| Formula | Symmetry | Case | Method | Result |
|---|---|---|---|---|
| TiWCo4Al2 | P4/mmm | (1+1) SL | DFT (PBE) | density 8.529 g/cm³; mean distance to the nearest neighbour 2.538 Å; lattice constant a 4.167 Å; lattice constant c 5.845 Å; mean distance from Ti to its 8 nearest neighbours 2.558 Å; mean distance from W to its 8 nearest neighbours 2.532 Å |
| HfZrN | P-42_1m | (2+2) SL | DFT (PBEsol) | density 10.20 g/cm³; mean distance to the nearest neighbour 2.222 Å; lattice constant a 5.331 Å; lattice constant c 6.500 Å; mean distance from Hf to its 3 nearest neighbours 2.219 Å; mean distance from Zr to its 3 nearest neighbours 2.252 Å |
| NbMoTiVSi4 | Pmm2 | (1+1) SL | DFT (PBEsol) | density 5.770 g/cm³; mean distance to the nearest neighbour 2.556 Å; lattice constant a 3.090 Å; lattice constant b 7.856 Å; lattice constant c 4.742 Å; mean distance from Nb to its 10 nearest neighbours 2.715 Å |
| MoWB4 | P-3m1 | (4+4) SL | DFT (PBEsol) | density 9.867 g/cm³; mean distance to the nearest neighbour 1.933 Å; lattice constant a 3.003 Å; lattice constant c 27.84 Å; mean distance from W to its 10 nearest neighbours 2.337 Å; mean distance from Mo to its 10 nearest neighbours 2.330 Å |
| LaPt2AlSi | P4/nmm | - | DFT (PBE) | density 10.13 g/cm³; mean distance to the nearest neighbour 2.654 Å; lattice constant a 4.367 Å; lattice constant c 10.05 Å; mean distance from Al to its 5 nearest neighbours 2.545 Å |
| ZrTiGe2 | Pmn2_1 | - | DFT (PBE) | density 6.691 g/cm³; mean distance to the nearest neighbour 2.656 Å; lattice constant a 3.860 Å; lattice constant b 6.900 Å; lattice constant c 5.299 Å; mean distance from Ge to its 9 nearest neighbours 2.745 Å |
| Pd2Fe2CoPtNi2 | Pmmm | (2+2) SL | DFT (PBE) | density 11.10 g/cm³; mean distance to the nearest neighbour 2.596 Å; lattice constant a 3.648 Å; lattice constant b 3.741 Å; lattice constant c 15.26 Å; mean distance from Pt to its 12 nearest neighbours 2.675 Å |
| Ba2TaSnO6 | P4/mmm | (1+1) SL | DFT (PBEsol) | density 7.740 g/cm³; mean distance to the nearest neighbour 2.203 Å; lattice constant a 4.138 Å; lattice constant c 8.399 Å; mean distance from Sn to its 6 nearest neighbours 2.129 Å; mean distance from Ta to its 6 nearest neighbours 2.029 Å |